First-principles data

With r²SCAN+rVV10, we obtain for Zr2N2O (space group I4/mmm) an E_f of -2.4 eV per atom. Calculations on ordered MgSe0.5Te0.5 (space group P3m1) with HSE06 yield an E_f of -1.2 eV per atom. Calculations on RuBiAs (space group P2_1/c) with r²SCAN+SOC (remark: doubtful: it includes the strain energy of another functional's geometry) yield an E_f of -0.1 eV per atom. With r²SCAN+D4, we obtain for ordered Hg0.5Zn0.5S0.75Se0.25 (space group Cm) (remark: doubtful: it includes the strain energy of another functional's geometry) an E_f of -0.6 eV per atom. Calculations on La2CuZn4Al3 (space group P-4m2) with optB88-vdW (remark: doubtful: it includes the strain energy of another functional's geometry) yield an E_f of -0.4 eV per atom. With MACE-MPA-0 (machine-learned potential), we obtain for ScAu8Ga2 (space group P-1) an E_f of -0.3 eV per atom. With MACE-MPA-0 (machine-learned potential), we obtain for ordered Ba2HgAs1.5P0.5 (space group Cm) an E_f of -0.8 eV per atom. With r²SCAN, we obtain for AuCu3-type YbTl3 (remark: doubtful: two programs disagree under PBEsol) an E_f of -0.3 eV per atom. In the lab, it shows a formation enthalpy of -26.21 kcal/mol, or -0.2841 eV/atom (AuCu3 type, 298 K, DTA). Calculations on Hf2ZnC (space group P63/mmc) with r²SCAN yield an E_f of -0.6 eV per atom. Calculations on Sc6NiGa5 (space group Cmmm) with r²SCAN+rVV10 (remark: doubtful: it includes the strain energy of another functional's geometry) yield an E_f of -0.6 eV per atom. Calculations on Y3Pt (space group Pnma) with PBEsol yield an E_f of -0.7 eV per atom. With r²SCAN+SOC, we obtain for Y2RhSn (space group P21/m) (remark: doubtful: it includes the strain energy of another functional's geometry) an E_f of -0.9 eV per atom. Calculations on SnGeSiC7 (space group Cm) with rMS-RPBEl (remark: doubtful: it includes the strain energy of another functional's geometry) yield an E_f of 0.7 eV per atom. Calculations on La2PtNiZn4 (space group Amm2) with PBEsol yield an E_f of -0.5 eV per atom. With vdW-DF-cx, we obtain for Co2Pd3Si10 (space group Immm) (remark: doubtful: it includes the strain energy of another functional's geometry) an E_f of -0.3 eV per atom. With PBEsol, we obtain for KMgSbBr4Cl2 (space group C2) an E_f of -1.4 eV per atom.